Simulation summary

Compound	Symmetry	Functional	Result
Pd4Cu2Ag3	C2/m	DFT (r2SCAN)	states at the Fermi level per eV per atom of its element (Pd 4d) 0.58; states at the Fermi level per eV per atom of its element (Cu 3d) 0.15; states at the Fermi level per eV per atom of its element (Ag 4d) 0.064
Ba₅Cu	#8	DFT (r2SCAN)	states at the Fermi level per eV per atom of its element (Ba 5d) 0.53; states at the Fermi level per eV per atom of its element (Cu 3d) 0.017
Ba₄Zn₃Ge	#25	DFT (r2SCAN)	states at the Fermi level per eV per atom of its element (Ba 5d) 0.86; states at the Fermi level per eV per atom of its element (Zn 3d) 0.006; states at the Fermi level per eV per atom of its element (Ge 4s) 0.006; states at the Fermi level per eV per atom of its element (Ge 4p) 0.48
Ag₅ZnGa₂	#71	DFT (r2SCAN)	states at the Fermi level per eV per atom of its element (Ag 4d) 0.051; states at the Fermi level per eV per atom of its element (Zn 3d) 0.005; states at the Fermi level per eV per atom of its element (Ga 4s) 0.10; states at the Fermi level per eV per atom of its element (Ga 4p) 0.48
Ta₂NiPt	#99	DFT (r2SCAN)	states at the Fermi level per eV per atom of its element (Ta 5d) 0.42; states at the Fermi level per eV per atom of its element (Ni 3d) 0.24; states at the Fermi level per eV per atom of its element (Pt 5d) 0.17
Pd₁₅PtBi₄	#123	DFT (r2SCAN)	states at the Fermi level per eV per atom of its element (Pd 4d) 0.29; states at the Fermi level per eV per atom of its element (Pt 5d) 0.90; states at the Fermi level per eV per atom of its element (Bi 6s) 0.032; states at the Fermi level per eV per atom of its element (Bi 6p) 0.35
SrLaZn₄	#191	DFT (r2SCAN)	states at the Fermi level per eV per atom of its element (Sr 4d) 0.86; states at the Fermi level per eV per atom of its element (La 5d) 1.80; states at the Fermi level per eV per atom of its element (La 4f) 0.20; states at the Fermi level per eV per atom of its element (Zn 3d) 0.009
TaCoIr₂	#123	DFT (r2SCAN)	states at the Fermi level per eV per atom of its element (Ta 5d) 0.25; states at the Fermi level per eV per atom of its element (Co 3d) 0.64; states at the Fermi level per eV per atom of its element (Ir 5d) 0.40
V₄AuAl₃	#71	DFT (r2SCAN)	states at the Fermi level per eV per atom of its element (V 3d) 0.87; states at the Fermi level per eV per atom of its element (Au 5d) 0.15; states at the Fermi level per eV per atom of its element (Al 3p) 0.15
Ca₂PtBi	#123	r²SCAN+rVV10	states at the Fermi level per eV per atom of its element (Ca 3d) 0.18; states at the Fermi level per eV per atom of its element (Pt 5d) 0.091; states at the Fermi level per eV per atom of its element (Bi 6s) 0.029; states at the Fermi level per eV per atom of its element (Bi 6p) 0.36
quadruple perovskite PrMn₇O₁₂	#148	r²SCAN+U	states at the Fermi level per eV per atom of its element (Pr 5d) 0.010; states at the Fermi level per eV per atom of its element (Mn 3d) 0.16; states at the Fermi level per eV per atom of its element (O 2p) 0.070
V₁₂NiAl₃	#47	DFT (r2SCAN)	states at the Fermi level per eV per atom of its element (V 3d) 1.34; states at the Fermi level per eV per atom of its element (Ni 3d) 0.43; states at the Fermi level per eV per atom of its element (Al 3p) 0.27
ZnIn₃	#62	DFT (r2SCAN)	states at the Fermi level per eV per atom of its element (Zn 3d) 0.009; states at the Fermi level per eV per atom of its element (In 5s) 0.12; states at the Fermi level per eV per atom of its element (In 5p) 0.37
Hf5Zr3N2	Ibam	DFT (r2SCAN)	states at the Fermi level per eV per atom of its element (Hf 5d) 0.88; states at the Fermi level per eV per atom of its element (Zr 4d) 0.87; states at the Fermi level per eV per atom of its element (N 2p) 0.098
Na₄Pu₃HfS₈	#166	DFT (r2SCAN)	states at the Fermi level per eV per atom of its element (Pu 6d) 0.31; states at the Fermi level per eV per atom of its element (Pu 5f) 2.02; states at the Fermi level per eV per atom of its element (Hf 5d) 0.46; states at the Fermi level per eV per atom of its element (S 3p) 0.043
Y₄NiRu₂	#166	DFT (r2SCAN)	states at the Fermi level per eV per atom of its element (Y 4d) 0.46; states at the Fermi level per eV per atom of its element (Ni 3d) 0.31; states at the Fermi level per eV per atom of its element (Ru 4d) 0.27
Y₂Pt₆Sn	#12	DFT (r2SCAN)	states at the Fermi level per eV per atom of its element (Y 4d) 0.31; states at the Fermi level per eV per atom of its element (Pt 5d) 0.28; states at the Fermi level per eV per atom of its element (Sn 5s) 0.085; states at the Fermi level per eV per atom of its element (Sn 5p) 0.29
D024 HfPd₃	#194	DFT (r2SCAN)	states at the Fermi level per eV per atom of its element (Hf 5d) 0.18; states at the Fermi level per eV per atom of its element (Pd 4d) 0.058
Ta₂Nb₃W	#65	DFT (r2SCAN)	states at the Fermi level per eV per atom of its element (Ta 5d) 1.11; states at the Fermi level per eV per atom of its element (Nb 4d) 1.00; states at the Fermi level per eV per atom of its element (W 5d) 0.77
LiMgPtSb	#216	DFT (r2SCAN)	states at the Fermi level per eV per atom of its element (Pt 5d) 0.037; states at the Fermi level per eV per atom of its element (Sb 5s) 0.048; states at the Fermi level per eV per atom of its element (Sb 5p) 0.098
TmAu	#63	DFT (r2SCAN)	states at the Fermi level per eV per atom of its element (Tm 5d) 0.89; states at the Fermi level per eV per atom of its element (Au 5d) 0.042
Sc₅SnSi₂	#140	DFT (r2SCAN)	states at the Fermi level per eV per atom of its element (Sc 3d) 1.27; states at the Fermi level per eV per atom of its element (Sn 5s) 0.010; states at the Fermi level per eV per atom of its element (Sn 5p) 0.096; states at the Fermi level per eV per atom of its element (Si 3p) 0.15
Pr₃Ni₂Ga₂	#57	DFT (r2SCAN)	states at the Fermi level per eV per atom of its element (Pr 5d) 0.76; states at the Fermi level per eV per atom of its element (Ni 3d) 0.45; states at the Fermi level per eV per atom of its element (Ga 4s) 0.022; states at the Fermi level per eV per atom of its element (Ga 4p) 0.45
ZrRh₃Ge₂	#194	DFT (r2SCAN)	states at the Fermi level per eV per atom of its element (Zr 4d) 0.60; states at the Fermi level per eV per atom of its element (Rh 4d) 0.21; states at the Fermi level per eV per atom of its element (Ge 4s) 0.022; states at the Fermi level per eV per atom of its element (Ge 4p) 0.15